crystal	case	functional	surface energy γ [J/m²]
rock-salt MgS	(110) face, 5.5-Å-thick slab	PBEsol	1.15